First-principles data

Compound	Space group	Theory	Remark	Result
Cu2Au3Ga	Cmmm	DFT (r2SCAN)	-	permittivity at 633 nm (ε1) -12; permittivity at 633 nm (ε2) 5.7
Cr6GaAs	R-3	DFT (r2SCAN)	With all its spins parallel, the crystal lies 110 meV per spin above this order in r2SCAN, which is far less than in the model. So its spins don't follow the model, and none of these values can be relied on	mean spins with what they induce (Cr) 3.28 μB
Ag6InGa2	P-1	DFT (r2SCAN)	-	volume 17.9 Å³/atom
Cd3TeS2	Fdd2	r²SCAN+rVV10	-	bulk modulus 55 GPa